Simulation summary

1. In4GaB3Al2Sb10 (C2): r2SCAN mixing energy relative to In2Ga2AlSb5 and In2B2AlSb5 in the C2221 structure -14.24 meV per atom